Relaxed structures from a DFT study of B on Ga's site next to Zn on Ga's site in GaAs (F-43m)

They can include metastable forms, forms that only their symmetry keeps from distorting, and reference structures, such as a clean host or a free molecule. Many lattices were held, and may come from another functional. Learned potentials proposed many of the starting structures, and made any amorphous part.

A supercell with the defect (108 As, 1 B, 106 Ga and 1 Zn atoms, charge -1), relaxed in r2SCAN:
216
Lattice="0 0 -17.0037 17.0042 0 0 0 -17.0043 0" pbc="T T T"
B 0.011 -17 -16.979
Ga 14.234 -14.242 -16.99
Ga 8.501 -8.504 -17.001
Ga 11.371 -5.634 -16.975
Ga 2.765 -2.772 -16.992
Zn 14.239 -2.767 -17.001
As 15.752 -1.249 -15.776
As 1.266 -15.737 -15.749
As 7.085 -15.588 -15.587
As 12.755 -15.597 -15.589
As 4.213 -12.791 -15.596
As 9.922 -12.756 -15.588
As 15.588 -12.754 -15.588
As 1.416 -9.919 -15.587
As 7.074 -9.93 -15.591
As 12.756 -9.918 -15.589
As 4.247 -7.082 -15.588
As 9.923 -7.08 -15.592
As 15.586 -7.072 -15.589
As 1.406 -4.247 -15.59
As 7.085 -4.248 -15.589
As 12.8 -4.201 -15.61
As 4.249 -1.416 -15.588
As 9.931 -1.418 -15.588
Ga 17.002 -2.739 -14.253
Ga 14.266 0 -14.253
Ga 5.657 -14.176 -14.176
Ga 11.345 -14.177 -14.176
Ga 16.994 -14.233 -14.23
Ga 2.828 -11.347 -14.176
Ga 8.502 -11.339 -14.173
Ga 14.171 -11.336 -14.171
Ga 5.665 -8.502 -14.173
Ga 11.337 -8.498 -14.172
Ga 16.997 -8.494 -14.179
Ga 2.826 -5.659 -14.177
Ga 8.507 -5.667 -14.171
Ga 14.144 -5.643 -14.188
Ga 11.361 -2.859 -14.186
Ga 5.668 -2.834 -14.171
Ga 2.772 -0.009 -14.229
Ga 8.51 -0.007 -14.178
As 4.211 -15.596 -12.795
As 9.923 -15.59 -12.757
As 15.587 -15.584 -12.751
As 1.407 -12.794 -12.796
As 7.081 -12.758 -12.757
As 12.753 -12.754 -12.754
As 4.246 -9.923 -12.757
As 9.919 -9.92 -12.754
As 15.589 -9.919 -12.756
As 1.414 -7.08 -12.758
As 7.084 -7.085 -12.754
As 12.758 -7.085 -12.752
As 4.25 -4.25 -12.754
As 9.919 -4.245 -12.752
As 15.595 -4.202 -12.814
As 1.419 -1.417 -12.752
As 7.085 -1.415 -12.755
As 12.801 -1.407 -12.813
Ga 0 -11.359 -11.361
Ga 16.996 -5.633 -11.372
Ga 14.177 -2.827 -11.362
Ga 5.646 0 -11.36
Ga 11.371 -0.008 -11.371
Ga 2.829 -14.175 -11.349
Ga 8.504 -14.176 -11.34
Ga 14.174 -14.169 -11.336
Ga 5.667 -11.338 -11.339
Ga 11.338 -11.337 -11.337
Ga 2.828 -8.5 -11.34
Ga 8.503 -8.501 -11.337
Ga 14.171 -8.501 -11.335
Ga 5.667 -5.667 -11.337
Ga 11.338 -5.667 -11.34
Ga 2.835 -2.83 -11.337
Ga 8.503 -2.833 -11.334
Ga 0.002 0.001 -11.341
As 1.417 -15.587 -9.92
As 7.077 -15.591 -9.929
As 12.756 -15.59 -9.922
As 4.247 -12.757 -9.924
As 9.92 -12.756 -9.919
As 15.589 -12.754 -9.919
As 1.412 -9.927 -9.93
As 7.084 -9.92 -9.92
As 12.755 -9.92 -9.917
As 4.248 -7.084 -9.919
As 9.92 -7.084 -9.919
As 15.592 -7.072 -9.932
As 1.414 -4.247 -9.923
As 7.083 -4.249 -9.917
As 12.76 -4.244 -9.928
As 4.25 -1.415 -9.919
As 9.932 -1.411 -9.931
As 15.587 -1.417 -9.923
Ga 0 -14.175 -8.501
Ga 5.668 -14.174 -8.504
Ga 11.34 -14.175 -8.501
Ga 2.831 -11.337 -8.504
Ga 8.504 -11.337 -8.502
Ga 14.173 -11.338 -8.499
Ga 0 -8.499 -8.504
Ga 5.668 -8.5 -8.502
Ga 11.339 -8.5 -8.5
Ga 2.829 -5.664 -8.502
Ga 8.504 -5.666 -8.5
Ga 14.174 -5.664 -8.504
Ga -0.002 -2.83 -8.502
Ga 5.666 -2.83 -8.499
Ga 11.341 -2.831 -8.504
Ga 2.83 0 -8.5
Ga 8.506 -0.001 -8.503
Ga 14.174 -0.002 -8.502
As 4.249 -15.588 -7.083
As 9.93 -15.592 -7.076
As 15.588 -15.588 -7.082
As 1.416 -12.756 -7.083
As 7.086 -12.755 -7.085
As 12.758 -12.757 -7.081
As 4.249 -9.918 -7.086
As 9.921 -9.919 -7.083
As 15.593 -9.93 -7.078
As 1.413 -7.074 -7.077
As 7.085 -7.084 -7.083
As 12.756 -7.083 -7.084
As 4.248 -4.246 -7.082
As 9.921 -4.248 -7.084
As 15.588 -4.247 -7.081
As 1.416 -1.416 -7.082
As 7.074 -1.411 -7.077
As 12.757 -1.416 -7.081
Ga 2.832 -14.172 -5.664
Ga 8.507 -14.173 -5.666
Ga 14.174 -14.175 -5.654
Ga 5.669 -11.335 -5.667
Ga 11.34 -11.337 -5.664
Ga 2.831 -8.499 -5.667
Ga 8.506 -8.499 -5.664
Ga 14.177 -8.506 -5.669
Ga 5.668 -5.665 -5.665
Ga 11.344 -5.661 -5.66
Ga 2.83 -2.831 -5.654
Ga 8.5 -2.828 -5.668
Ga 14.171 -2.834 -5.654
Ga 16.999 -0.006 -5.657
Ga 0 -11.361 -5.643
Ga 0.002 -5.643 -5.64
Ga 5.644 -0.001 -5.642
Ga 11.362 0.001 -5.639
As 4.251 -12.753 -4.251
As 15.588 -7.088 -4.254
As 9.917 -1.417 -4.252
As 1.415 -15.588 -4.247
As 7.084 -15.588 -4.249
As 12.8 -15.596 -4.21
As 9.925 -12.757 -4.246
As 15.6 -12.797 -4.207
As 1.417 -9.921 -4.25
As 7.086 -9.918 -4.249
As 12.758 -9.923 -4.246
As 4.248 -7.08 -4.247
As 9.921 -7.083 -4.247
As 1.41 -4.205 -4.211
As 7.081 -4.246 -4.246
As 12.755 -4.249 -4.24
As 4.207 -1.405 -4.207
As 15.587 -1.417 -4.238
Ga 2.766 -16.998 -2.764
Ga 0.006 -14.239 -2.764
Ga 5.668 -14.171 -2.834
Ga 11.351 -14.179 -2.828
Ga 2.834 -11.337 -2.834
Ga 8.507 -11.336 -2.83
Ga 14.177 -11.35 -2.827
Ga 0.002 -8.499 -2.832
Ga 5.668 -8.498 -2.83
Ga 11.345 -8.497 -2.825
Ga 2.826 -5.655 -2.83
Ga 8.508 -5.659 -2.825
Ga 14.2 -5.656 -2.822
Ga 5.656 -2.828 -2.827
Ga 11.35 -2.805 -2.82
Ga 16.977 -2.799 -2.755
Ga 8.506 0.001 -2.832
Ga 14.207 -0.027 -2.753
As 4.25 -15.587 -1.417
As 9.916 -15.583 -1.415
As 1.417 -12.754 -1.417
As 7.083 -12.753 -1.416
As 12.798 -12.798 -1.405
As 4.251 -9.922 -1.417
As 9.931 -9.927 -1.412
As 15.587 -9.918 -1.417
As 1.422 -7.088 -1.416
As 7.077 -7.074 -1.413
As 12.757 -7.073 -1.415
As 4.207 -4.207 -1.406
As 9.931 -4.247 -1.415
As 15.576 -4.243 -1.403
As 7.086 -1.417 -1.416
As 12.762 -1.428 -1.401
As 1.248 -1.255 -1.252
As 15.752 -15.759 -1.249
Ga 2.778 -14.227 -0.008
Ga 8.501 -14.171 -0.002
Ga 5.645 -11.359 0
Ga 11.363 -11.36 0
Ga 0 -11.337 -0.001
Ga 2.834 -8.504 -0.003
Ga 14.173 -8.491 0
Ga 16.994 -5.655 -0.029
Ga 5.645 -5.642 0
Ga 8.513 -2.832 0.001
Ga 5.667 -0.001 0
Ga 11.349 -0.012 -0.027
